First-principles data

DFT (PBEsol) gives a Pt adatom on Ir(110) a d(ad–Ir), shortest, most stable site of 2.58 Å, a zad − z_top(clean) at the lowest-energy site of 1.31 Å, a q_Bader at the most stable adsorption site of -0.23 e and an absolute Hirshfeld spin moment of the adatom at its most stable site of 0.00 μB.